Calculated properties

We ran LAK on r²SCAN geometries on an H atom (of a hydroxyl; nearest O at 0.989 and 1.72 Å; its O has Ga at 1.86 Å (which has 4 O), Ga at 1.96 Å (5 O)) at interstitial H (charge -1; as a hydroxyl; nearest metals Ga at 2.4 Å, Ga at 2.4 Å, Ga at 2.4 Å, Ga at 2.5 Å and Ga at 2.8 Å) in a-InGaZnO (In:Ga:Zn = 1:4:1) (remark: such values missed their lab check, which had only other elements; a learned potential made the glass; it may ionize in a larger cell; metals trap two of the electrons, and in HSE06 such forms are almost never as stable as charge +1) and found that its electric quadrupole coupling constant C_Q of the ²H nucleus is 0.211 MHz and its asymmetry parameter η of the electric field gradient tensor is 0.11.
When the gas-phase reaction e + GeF4(NH3) → GeF3(NH3) + F⁺ + 2e is calculated with ωB97M-V//ωB97X-D3(BJ) (remark: not checked against measurements), the thermodynamic threshold energy at 0 K is 22.72 eV.
When antisite disorder in CoSi (P213) (long-range order parameter 0.50, where 1 is ordered and 0 random, begun with parallel moments) is calculated with PBEsol (remark: the lattice partly rebuilt itself on relaxing; a cell changed shape, which a film might not allow; not fully relaxed), the electronic density of states at the Fermi energy, N(E_F) is 0.56 states/(eV atom) and the excess energy per atom over the defect-free crystal is 0.314 eV/atom.
We ran scalar-relativistic PBE0 on a free pair of neutral argon and osmium atoms (lowest state found, E(AB) − E(A) − E(B)) (remark: not checked against measurements) and found that its two-body interaction energy at 0.7 Å separation is 605.2 eV, its two-body interaction energy at 0.8 Å separation is 365.5 eV and its two-body interaction energy at 0.9 Å separation is 224.2 eV.
When removal of the CF3C(O)CC(CF3)O ligand from adsorbed Ir(CF3C(O)CC(CF3)O) on Ir(111) to form Ir* + CF3C(O)CC(CF3)O* is calculated with optB88-vdW//rev-vdW-DF2 (remark: the same calculation in rev-vdW-DF2 missed its lab check), the energy barrier for the surface reaction from the adsorbed initial state is 0.95 eV.
We ran r²SCAN ΔSCF on r²SCAN+rVV10 geometries on an S atom (bonded to 3 O and C) of gaseous methanesulfonic acid (MeSO3H) (single molecule in vacuum) and found that its vacuum-referenced S 2p3/2 core-level binding energy calibrated against one experimental peak is 174.87 eV, its sulfur 2p3/2 core-electron binding energy shift (ΔCEBE) from S bonded to 2 H in gaseous H2S is 4.67 eV, its initial-state S 2p3/2 chemical shift referenced to S bonded to 2 H atoms in the free H2S molecule is 5.01 eV and its S 2p3/2 final-state shift (screening part only) vs. S bonded to 2 H in H2S(g) is -0.34 eV.
When the reaction [C6H5S]* + Hf(NMe2)4 → NMe2* + [C6H5S]Hf(NMe2)3 (Hf(NMe2)4 = tetrakis(dimethylamido)hafnium) at a full inhibitor layer of benzenethiol (bound by PhSH + OH* → C6H5S* + H2O; 4.2 per nm²) on amorphous HfO2 surface bearing 6.7 OH groups per nm² (in-plane cell area 1.19 nm², pressure of the gas 10 Pa) is calculated with transition-state theory on HSE06-D3(BJ)//r²SCAN+rVV10 (remark: not checked against measurements; from a constrained structure, not a true saddle; one patch of a glass that a learned potential made; with estimated vibrations), the log10 of the rate constant from the adsorbed state in s⁻¹ at 250 °C is -17.0.
When an O atom (bonded to 2 Ge at 1.76 to 1.79 Å with an angle of 126°; 0.3 Å into the Ge from the interface) in a stack of nitrided GeO2 on Ge(001) is calculated with HSE06 ΔSCF (remark: atoms' shifts narrowly missed their lab check; one small model of the interface; includes this model's interface dipole), the ΔBE(O 1s) vs. the amorphous GeO2 interior mean is -0.69 eV.
We ran HSE06 on r²SCAN+rVV10 geometries on monoclinic (P21/c) Hf0.5Zr0.5O2 with Ca on 3.12% of the cation sites and compensating vacancies on 1.56% of the O sites (clamped to the polar phase's (111) plane at +3% biaxial strain, in its own lowest orientation, one quasi-random Zr16Hf15CaO63 cell) (remark: not checked against measurements) and found that its energy referenced to the polar Pca21 film is -42.3 meV per formula unit.
When a free pair of neutral lithium and carbon atoms (lowest state found, E(AB) − E(A) − E(B)) is calculated with scalar-relativistic CCSD(T) (remark: not checked against measurements), the two-body interaction energy at 0.6 Å separation is 36.42 eV, the two-body interaction energy at 0.7 Å separation is 23.50 eV, the two-body interaction energy at 0.8 Å separation is 16.01 eV, the two-body interaction energy at 0.9 Å separation is 11.03 eV, the two-body interaction energy at 1 Å separation is 7.404 eV and the two-body interaction energy at 1.1 Å separation is 4.729 eV.
We ran ωB97X-D3(BJ) on the gas-phase adduct of SiH3N(CH3)2 with HCl preceding protonolysis to SiH2ClN(CH3)2 and H2 (multiplicity = 1) and found that its length of the Si–H bond that is cleaved in the reaction is 1.48 angstrom, its Mayer bond order (MBO) of the Si–H bond cleaved during the reaction is 0.96, its length of the H–Cl bond that is cleaved in the reaction is 1.35 angstrom, its Mayer bond order (MBO) of the H–Cl bond cleaved during the reaction is 0.85, its Si-Cl bond distance (bond that forms during the reaction) is 3.90 angstrom and its MBO(Si–Cl) for the bond formed during the reaction is 0.02.
We ran transition-state theory on r²SCAN+rVV10 on the reaction [C6H15O3Si]* + Hf(NMe2)4 → NMe2* + [C6H15O3Si]Hf(NMe2)3* (Hf(NMe2)4 = tetrakis(dimethylamido)hafnium) at a full inhibitor layer of trimethoxy(propyl)silane (bound by Si(nPr)(OMe)3 → SiC6H15O3* + ½ H2; 1.9 per nm²) on bare Ru(0001) surface (in-plane cell area 1.57 nm², pressure of the gas 10 Pa) (remark: not checked against measurements; an unconfirmed saddle; the product can fall back, so it assumes a further step that takes 1 s; with estimated vibrations) and found that its log10 of the net rate per site in s⁻¹ at 150 °C, for this reaction in the absence of competing ones is -19.1, its log10 of the net rate per site in s⁻¹ at 250 °C, for this reaction in the absence of competing ones is -19.2 and its log10 of the net rate per site in s⁻¹ at 350 °C, for this reaction in the absence of competing ones is -19.3.